First-principles data

| formula | space group | method | Hill shear modulus [GPa] | Hill Young's modulus E$_{H}$ [GPa] | C11 [GPa] | C12 [GPa] | C13 [GPa] | C33 [GPa] |
|---|---|---|---|---|---|---|---|---|
| BaCoF$_{6}$ | R-3m | PET-OMat-S (machine-learned potential) | 17.46 | 46.54 | 66.61 | 37.06 | 26.62 | 109.1 |